Calculations on the ligand transfer F* + SiCl4 → Cl* + SiFCl3, which hands Cl to a top Al atom (originally bonded to 2 O and 2 F; already with 1 Cl in place of as many F) on fluorinated α-Al2O3(0001) with 10.2×10¹⁴ F/cm² (1.37 nm² cell) with rev-vdW-DF2//r²SCAN+rVV10 (remark: not checked against measurements; the starting surface has a lower form) yield an adsorption energy before reaction (negative if bound) of -0.25 eV, a reaction energy from the separated reactants to the adsorbed products, before desorption of 0.56 eV and an energy of reaction from isolated reactants to desorbed products, with the surface in its most stable structure found of 0.77 eV.
Calculations on the reaction AlCH3(g) + NH2* → NH(AlH(CH3))* (insertion in a surface bond) at a surface In atom on H-precovered InN(0001), reaction site excepted (H on three top atoms in four, a neighbouring In bears H, 1.30 nm² cell) with r²SCAN+rVV10 (remark: not checked against measurements; its electronic state is in doubt; the path was followed in a higher electronic state; the surface has already gained unpaired spins; the surface rearranged as it relaxed) yield an adsorption energy before reaction (negative if bound) of -3.86 eV.
Calculations on the reaction O-SbCl2* + H → O-SbCl* + HCl (ligand's removal by a hydrogen atom; following O-H* + SbCl3 → O-SbCl2* + HCl; the grafted Sb is bonded to one O of the surface) on α-cristobalite SiO2(101) with 4.9 single silanols per nm² (1.63 nm² cell) with r²SCAN+rVV10 (remark: not checked against measurements) yield an adsorption energy before reaction (negative if bound) of -0.10 eV, a reaction energy from separated reactants to separated products of -0.63 eV, an E(separated products, best site found) − E(separated reactants) of -0.78 eV, a reaction energy from separated reactants to adsorbed products, before desorption of -1.03 eV and an E_des (product) of 0.40 eV.
Calculations on the reaction O-H* + SiH2Cl2 → O-SiH2Cl* + HCl (first ligand exchange) on Ge(100)-(2×1) with 0.5 ML OH and 0.5 ML H, one of each per dimer, every OH on the same side of the dimer row (1.28 nm² cell) with rev-vdW-DF2//r²SCAN+rVV10 (remark: not checked against measurements) yield an adsorption energy before reaction (negative if bound) of -0.64 eV, a reaction energy from separated reactants to separated products of -0.30 eV, an E(separated products, best site found) − E(separated reactants) of -0.39 eV, a reaction energy from separated reactants to adsorbed products, before desorption of -0.73 eV and an E_des (product) of 0.42 eV.
With RPBE//r²SCAN+rVV10, we obtain for the ligand transfer F* + Al(CH3)3 → CH3* + AlF(CH3)2, which hands CH3 to a top In atom (originally bonded to 3 O and 3 F; already with 1 CH3 in place of as many F) on fluorinated bixbyite In2O3(111) with 3.4 F/nm² (1.78 nm² cell) (remark: not checked against measurements; the reagent may bind far more strongly at the surface's O) an adsorption energy before reaction (negative if bound) of -0.31 eV.
Calculations on the etch step H2O2(g) → H2O (near the surface, with no covalent bond to it) + O (on the site's own Si and its neighbour Si), with the surface's Si-Si (the named bond) parted (the first reaction of H2O2 near the Si-Si chain bond of (*Si)(*SiH)2SiH) on Si(110), with one H on each top Si atom (1.25 nm² cell) with HSE06-D3(BJ)//r²SCAN+rVV10 with a ωB97M-V cluster correction (remark: not checked against measurements) yield a reactant adsorption energy (negative if bound) of -0.18 eV and a reaction energy from separated reactants to product of -4.96 eV.
Calculations on the reaction N2H4 → NHNH2* + H* (dissociative adsorption) on bare Au(111) (1.16 nm² cell) with RPBE//r²SCAN+rVV10 (remark: not checked against measurements) yield an adsorption energy before reaction (negative if bound) of -0.08 eV, a reaction energy relative to the separated reactants of 1.62 eV and an energy change from the separated reactants to the product, at the best site located of 1.67 eV.
Calculations on the reaction CoCp(CO)2 → Co(C5H5)(CO)* + CO (neutral ligand's displacement) on β-Si3N4(0001) substrate with reactive-site densities of 6.0 NH2/nm² and 6.0 NH/nm² (1.50 nm² cell) with RPBE//r²SCAN+rVV10 (remark: not checked against measurements) yield an adsorption energy before reaction (negative if bound) of 0.24 eV, a reaction energy from separated reactants to separated products of 1.75 eV, a reaction energy from separated reactants to adsorbed products, before desorption of 1.86 eV and an E_des (product) of -0.11 eV.